## CrCo3P4 in Pm, #6
r2SCAN results
field gradient Vzz (Cr): 5.24 ×10²¹ V/m²
field gradient's asymmetry (Cr): 0.63
quadrupole coupling size (Cr): 19.0 MHz
highest NQR line (Cr): 10.1 MHz

## FeGa2Se4 in P-42m
r2SCAN results
field gradient Vzz (Se): -21.3 ×10²¹ V/m²
field gradient's asymmetry (Se): 0.58